Within WC, a $\mathrm{Ga_{In}}$ center in chalcopyrite copper indium selenide (#122) (on 1 of 8 sublattice sites) (remark: doubtful: it includes the strain energy of another functional's geometry) is found to have a substitution energy of -0.12 eV. Na3AgC2O6 (P-6m2) was studied in r²SCAN, where its density equals 3.398 g/cm³, its mean distance to the nearest neighbour equals 1.679 Å, its lattice constant a equals 5.210 Å, its lattice constant c equals 6.172 Å, its mean distance from Na to its 6 nearest neighbours equals 2.410 Å and its mean distance from Ag to its 6 nearest neighbours equals 2.614 Å. Within GGA-PBE, a $\mathrm{V_{Pd}}$ (q = 0) center (12-fold site) in Pd$_5$CdAs (#123) (28-atom supercell) is found to have a density of states within about 0.4 eV of the Fermi level of 0.380 states/eV per atom. Zn$_2$SiGeAs$_4$ (#82) was studied in r²SCAN, where its volume equals 22.0 Å³/atom. Within GGA-PBE, a freestanding sheet of aluminium monoselenide is found to have a lattice constant a of 3.774 Å, a mean distance to the nearest neighbour of 2.473 Å, a height between the outermost atoms of 4.925 Å and a mean distance from Al to its 4 nearest neighbours of 2.501 Å. Co substituting for Cr in CuCrGe2O6 (R3) (1 in 4) was studied in GGA-PBE, where its substitution energy equals 2.15 eV. In4B2As3P3 (P1) was studied in PET-OMAD-S (machine-learned potential), where its volume equals 21.2 Å³/atom. A $\mathrm{Ga_{Si}}$ center in hafnium orthosilicate (#216) (on 1 of 4 sublattice sites) was studied in GGA-PBE, where its substitution energy equals 5.65 eV. Within GGA-PBEsol, TiGeSi2O8 (C2) is found to have a volume of 16.5 Å³/atom. B substituting for N (next to 6 Ti) in Ti2ZrCN2 (P3m1) (25% B) was studied in LDA, where its density of states within about 0.4 eV of the Fermi level equals 0.321 states/eV per atom. A (110)-oriented film of TaTiRu$_2$ (thickness t ≈ 9 Å) was studied in LDA, where its density of states within about 0.2 eV of the Fermi level equals 0.738 states/eV per atom. Within GGA-PBEsol, the (11$\bar{2}$0) lithium bismuthate surface (#167) (t$_{film}$ = 8.1 Å) is found to have a mean distance to the nearest neighbour of 1.961 Å, a distance between the film's outermost nuclei of 7.367 Å and a shortest distance between two atoms of 1.844 Å. As measured, BN (F-43m) has a band gap of 6.2 eV (zincblende, 298 K). Within PBE0@PBE, zinc-blende boron nitride is found to have a computed band gap of 6.49 eV. Experimentally, unstrained Sb2S3 (Pnma) has a band gap of 1.63 eV (300 K, direct). antimony(III) sulfide (#166) (-0.5% biaxial strain in the (0001) plane) was studied in PBE+D3(BJ), where its computed widest gap near the Fermi level equals 0.232 eV and its computed gap between filled and empty levels equals 0.232 eV. Within GGA-PBE, the (100) surface of NiZnAl2 (P21/m) (12.4 Å film) is found to have a computed band gap of 0.00 eV. Within HSEsol, a $\mathrm{Te_{Mg}}$ (q = 0) center in PbMgSeTe (#160) (28-atom supercell) is found to have a computed widest gap near the Fermi level of 0.989 eV and a computed gap between filled and empty levels of 0.989 eV.